Calculated properties

monoclinic Cu2AlSe2S in Cc, monoclinic was studied in r²SCAN, where its abs(CQ) for S equals 3.05 MHz and its highest S NQR frequency equals 1.56 MHz.

tetragonal Ba3SrCl8 in I4/mmm, tetragonal was studied in r2SCAN + SOC, where its spin splitting of the valence band equals 0.00 meV, its linear-in-k valence-band spin-splitting parameter equals 0.00 eV Å, its conduction band spin-splitting energy equals 0.00 meV and its spin-splitting coefficient αCB equals 0.00 eV Å.